Simulation summary

## uncharged 180° domain wall in an SnS-type monolayer of SnSe, at -2% strain along the armchair axis with the other axis held, started between two rows, two walls per 6 cells
r2SCAN+rVV10 results
remark: not checked against measurements; the wall may be at a saddle, and functionals differ widely
domain wall energy (negative if stripe domains are favored): 27.96 meV/Å
maximum polar displacement between domain walls normalized to the single-domain value: 0.43